Simulation summary

| Compound | Case | Functional | Remark | Deuterium kinetic isotope effect (k$_{H}$/k$_{D}$) for the backward reaction at 125 °C | Deuterium kinetic isotope effect (k$_{H}$/k$_{D}$) for the backward reaction at 400 °C |
|---|---|---|---|---|---|
| AsGaIn≡As• centre near the interface of Al$_{2}$O$_{3}$ on As-terminated In$_{0.5}$Ga$_{0.5}$As(001) | 1.3 Å into the In0.5Ga0.5As from interface 1, the upper As-terminated (001) face of In0.5Ga0.5As against Al2O3, total charge 0, reaction: As• + H2O → As-OH + H | r2SCAN + harmonic transition-state theory | one path at one site in one model; the released atom ends up bonded, not free; an end point may not be fully relaxed; more than one step, with one saddle converged; only H's modes are counted; no tunnelling; not checked against measurements | 1.9 | 1.6 |
| O-vacancy defect near the interface of an amorphous Al$_{2}$O$_{3}$ film on amorphous InGaZnO$_{4}$ | 1.2 Å into the amorphous Al2O3 from interface 1, total charge +1, reaction: H in the O vacancy → the vacancy + H on a nearby anion | r2SCAN + harmonic transition-state theory | one path at one site in one model; the products have a lower arrangement; only H's modes are counted; no tunnelling; not checked against measurements | 4.7 | 2.7 |
| normal Si-Si bond near the interface between Si(001) and SiO$_{2}$ | 0.2 Å into the amorphous SiO2 from interface 2, total charge 0, reaction: Si-Si + HCl → Si-Cl + H-Si | r2SCAN + harmonic transition-state theory | one path at one site in one model; an end point may not be fully relaxed; more than one step, with one saddle converged; the path dips below its end; only H's modes are counted; no tunnelling; not checked against measurements | 2.7 | 1.9 |
| an O vacancy near the interface of HfO2/SiO2 on Si(001) | 2.6 Å into the amorphous SiO2 from interface 1, the upper (001) face of Si against SiO2, total charge 0, reaction: among the atoms of Si-Si + HF, a step that breaks F-H and forms Hf-O, O-Hf, Si-H and Si-F | r2SCAN + harmonic transition-state theory | one path at one site in one model; a more direct path may be much lower; only H's modes are counted; no tunnelling; not checked against measurements | 3.0 | 2.0 |
| unsaturated bond on a C atom bonded to three Si atoms, close to the interface of SiO$_{2}$ on the polar faces of 4H-SiC, model 3 | 0.8 Å into the 4H-SiC from interface 2, the C face, (000-1), of 4H-SiC against SiO2, total charge +1, reaction: C-H → bare C + H in a nearby bond | r2SCAN + harmonic transition-state theory | one path at one site in one model; the bonds that change differ from those named; only H's modes are counted; no tunnelling; the same calculation in HSE06 missed its lab check | 3.0 | 2.0 |
| an O vacancy near the interface of amorphous HfO2 on amorphous In2O3 | 0.5 Å into the amorphous In2O3 from interface 2, total charge +1, reaction: H in the O vacancy → the vacancy + H on a nearby anion | r2SCAN + harmonic transition-state theory | one path at one site in one model; the products have a lower arrangement; only H's modes are counted; no tunnelling; not checked against measurements | 4.9 | 2.6 |
| O-vacancy defect near the interface of an amorphous HfO$_{2}$ film on amorphous InGaZn$_{4}$O$_{7}$ | 6.6 Å into the amorphous InGaZn4O7 from interface 2, total charge +1, reaction: H in the O vacancy → the vacancy + H on a nearby anion | r2SCAN + harmonic transition-state theory | one path at one site in one model; an end point may not be fully relaxed; the products have a lower arrangement; only H's modes are counted; no tunnelling; not checked against measurements | 5.4 | 2.8 |
| an O vacancy near the interface of SiO2 on Si0.5Ge0.5(001) strained to Si | 0.9 Å into the Si0.5Ge0.5 from interface 1, total charge 0, reaction: Si-Si + H2 → Si-H + H-Si | r2SCAN + harmonic transition-state theory | one path at one site in one model; only H's modes are counted; no tunnelling; not checked against measurements | 2.1 | 1.7 |
| O-vacancy defect near the interface of an amorphous Al$_{2}$O$_{3}$ film on amorphous InGa$_{3}$Zn$_{2}$O$_{8}$ | 6.7 Å into the amorphous InGa3Zn2O8 from interface 2, total charge +1, reaction: H in the O vacancy → the vacancy + H on a nearby anion | r2SCAN + harmonic transition-state theory | one path at one site in one model; an end point may not be fully relaxed; more than one step, with one saddle converged; the path dips below its end; the products have a lower arrangement; only H's modes are counted; no tunnelling; not checked against measurements | 4.3 | 2.4 |
| O-vacancy defect near the interface of an amorphous HfO$_{2}$ film on amorphous InGa$_{3}$Zn$_{2}$O$_{8}$ | 0.2 Å into the amorphous HfO2 from interface 1, total charge 0, reaction: the O vacancy + H2 → 2 H on its cations | r2SCAN + harmonic transition-state theory | one path at one site in one model; the products have a lower arrangement; only H's modes are counted, with one too many at the saddle; no tunnelling; not checked against measurements | 1.7 | 1.2 |
| regular Ga-O bond near the interface of amorphous SiO2 on β-Ga2O3(-201) | 0.0 Å into the β-Ga2O3 from interface 1, total charge 0, reaction: Ga-O + H2 → Ga-H + H-O | r2SCAN + harmonic transition-state theory | one path at one site in one model; the bonds that change differ from those named; only H's modes are counted, with one too many at the saddle; no tunnelling; not checked against measurements | 1.8 | 1.3 |
| regular Hf-O bond near the interface of HfO2 on Si(001) | 1.7 Å into the amorphous HfO2 from interface 1, the upper (001) face of Si against HfO2, total charge 0, reaction: among the atoms of Hf-O + H2, a step that breaks Si-O and H-H and forms Si-H, O-Hf and O-H | r2SCAN + harmonic transition-state theory | one path at one site in one model; a more direct path may be much lower; an end point may not be fully relaxed; more than one step, with one saddle converged; only H's modes are counted, with one too many at the saddle; no tunnelling; not checked against measurements | 1.2 | 1.2 |
| O-vacancy defect near the interface of an amorphous HfO$_{2}$ film on amorphous SiO$_{2}$ | 5.5 Å into the amorphous HfO2 from interface 1, total charge +2, reaction: H in the O vacancy + H on a nearby anion → the vacancy + H2 | r2SCAN + harmonic transition-state theory | one path at one site in one model; the products have a lower arrangement; only H's modes are counted; no tunnelling; not checked against measurements | 1.9 | 1.8 |
| N vacancy near the interface of Si$_{3}$N$_{4}$ on the polar faces of GaN | 3.9 Å into the GaN from interface 1, the Ga face, (0001), of GaN against Si3N4, total charge +1, reaction: the N vacancy + H2 → 2 H on its cations | r2SCAN + harmonic transition-state theory | one path at one site in one model; only H's modes are counted; no tunnelling; not checked against measurements | 1.4 | 1.4 |
| near-interface oxygen vacancy in a-SiO$_{2}$/a-InGaZnO$_{4}$, structural model 2 | 5.4 Å into the amorphous SiO2 from interface 1, total charge 0, reaction: Si-Si + H2S → Si-SH + H-Si | r2SCAN + harmonic transition-state theory | one path at one site in one model; an end point may not be fully relaxed; more than one step, with one saddle converged; only H's modes are counted; no tunnelling; not checked against measurements | 2.4 | 1.8 |
| N vacancy close to the GaN(0001)/Al$_{2}$O$_{3}$ interface | 6.2 Å into the GaN from interface 2, the N face, (000-1), of GaN against Al2O3, total charge +2, reaction: H in the N vacancy → the vacancy + H on a nearby anion | r2SCAN + harmonic transition-state theory | one path at one site in one model; the products have a lower arrangement; only H's modes are counted; no tunnelling; not checked against measurements | 4.0 | 2.4 |
| dangling bond on a Si atom with two Si-Ge bonds and one Si-O bond near the interface of a HfO$_{2}$/SiO$_{2}$ gate stack on Si$_{0.75}$Ge$_{0.25}$(001) pseudomorphically strained to Si | 0.4 Å into the Si0.75Ge0.25 from interface 4, the lower (001) face of Si0.75Ge0.25 against SiO2, total charge 0, reaction: Si-H + NH3 → Si-NH2 + H2 | r2SCAN + harmonic transition-state theory | one path at one site in one model; the products have a lower arrangement; only H's modes are counted; no tunnelling; not checked against measurements | 2.2 | 2.1 |
| O-vacancy defect near the interface of an amorphous Al$_{2}$O$_{3}$ film on amorphous In$_{3}$GaZn$_{2}$O$_{8}$ | 0.6 Å into the amorphous In3GaZn2O8 from interface 2, total charge +1, reaction: H in the O vacancy → the vacancy + H on a nearby anion | r2SCAN + harmonic transition-state theory | one path at one site in one model; the products have a lower arrangement; only H's modes are counted; no tunnelling; not checked against measurements | 4.9 | 2.6 |
| Ga dangling bond with two As and one O back-bond near the Al$_{2}$O$_{3}$/Ga-terminated GaAs(001) interface | 0.8 Å into the GaAs from interface 1, the upper cation-terminated (001) face of GaAs against Al2O3, total charge 0, reaction: Ga• + HF → Ga-F + H | r2SCAN + harmonic transition-state theory | one path at one site in one model; the released atom ends up bonded, not free; only H's modes are counted, with one too many at the saddle; no tunnelling; not checked against measurements | 1.7 | 1.3 |
| regular O atom near the interface of amorphous Al2O3 on β-Ga2O3(-201) | 3.4 Å into the amorphous Al2O3 from interface 2, total charge +1, reaction: O-H → H on another O, sought towards the channel's middle | r2SCAN + harmonic transition-state theory | one path at one site in one model; the products have a lower arrangement; only H's modes are counted; no tunnelling; not checked against measurements | 3.8 | 2.3 |
| an O vacancy near the interface of amorphous HfO2 on amorphous InGaZnO4 | 0.1 Å into the amorphous InGaZnO4 from interface 2, total charge 0, reaction: the O vacancy + H2 → 2 H on its cations | r2SCAN + harmonic transition-state theory | one path at one site in one model; only H's modes are counted, with one too many at the saddle; no tunnelling; not checked against measurements | 1.2 | 1.1 |
| normal Si-Si bond near the interface between Si(001) and Si$_{4}$O$_{5}$N$_{2}$ | 1.0 Å into the Si from interface 1, total charge +1, reaction: among the atoms of Si-H-Si, a step that breaks Si-H and Si-H and forms Si-Si and O-H | r2SCAN + harmonic transition-state theory | one path at one site in one model; a more direct path may be much lower; the products have a lower arrangement; only H's modes are counted; no tunnelling; not checked against measurements | 4.8 | 2.6 |
| N vacancy close to the GaN(1-100)/SiO$_{2}$ interface | 0.5 Å into the GaN from interface 1, total charge +1, reaction: the N vacancy + H2 → 2 H on its cations | r2SCAN + harmonic transition-state theory | one path at one site in one model; only H's modes are counted, with one too many at the saddle; no tunnelling; not checked against measurements | 0.6 | 0.7 |
| near-interfacial In DB backed by one O and two As in the HfO$_{2}$/InAs(001) heterostructure (In-terminated substrate) | 0.3 Å into the InAs from interface 1, the upper cation-terminated (001) face of InAs against HfO2, total charge 0, reaction: In• + H2 → In-H + H | r2SCAN + harmonic transition-state theory | one path at one site in one model; the released atom ends up bonded, not free; an end point may not be fully relaxed; the path dips below its end; only H's modes are counted; no tunnelling; not checked against measurements | 2.0 | 1.6 |
| O-vacancy defect near the interface of an amorphous Al$_{2}$O$_{3}$ film on amorphous InGaZn$_{4}$O$_{7}$ | 1.4 Å into the amorphous InGaZn4O7 from interface 2, total charge +1, reaction: H in the O vacancy → the vacancy + H on a nearby anion | r2SCAN + harmonic transition-state theory | one path at one site in one model; the products have a lower arrangement; only H's modes are counted; no tunnelling; not checked against measurements | 5.5 | 2.8 |
| non-defective O site near the a-Al$_{2}$O$_{3}$/In$_{2}$O$_{3}$(001) (bixbyite) interface | 5.1 Å into the amorphous Al2O3 from interface 2, total charge +1, reaction: O-H → H on another O, sought towards the channel's middle | r2SCAN + harmonic transition-state theory | one path at one site in one model; only H's modes are counted; no tunnelling; not checked against measurements | 3.6 | 2.4 |
| near-interface Si dangling bond with two Si and one O back-bonds at SiO$_{2}$ on Si-strained Si$_{0.75}$Ge$_{0.25}$(001) | 0.7 Å into the Si0.75Ge0.25 from interface 2, total charge 0, reaction: Si• + H2O → Si-OH + H | r2SCAN + harmonic transition-state theory | one path at one site in one model; the released atom ends up bonded, not free; only H's modes are counted, with one too many at the saddle; no tunnelling; not checked against measurements | 0.5 | 0.7 |
| V_O near the interface of orthorhombic Hf$_{0.5}$Zr$_{0.5}$O$_{2}$ with its (100) face on amorphous SiO$_{2}$ | 5.0 Å into the amorphous SiO2 from interface 1, total charge 0, reaction: Si-Si + a free H atom → Si• + H-Si, or a bridge of H | r2SCAN + harmonic transition-state theory | one path at one site in one model; may include a change elsewhere in the stack; only H's modes are counted; no tunnelling; not checked against measurements | 4.4 | 2.3 |
| an O vacancy near the interface of amorphous ZrO2 on amorphous SiO2 | 0.3 Å into the amorphous ZrO2 from interface 1, total charge +2, reaction: H in the O vacancy + H on a nearby anion → the vacancy + H2 | r2SCAN + harmonic transition-state theory | one path at one site in one model; only H's modes are counted; no tunnelling; not checked against measurements | 1.9 | 1.9 |